Simulation summary

compound, functional, lowest polar transverse optical phonon frequency ω_TO [cm⁻¹]
perovskite gadolinium scandate, derived from displacements and Berry phases for the dielectric response (r2SCAN), 97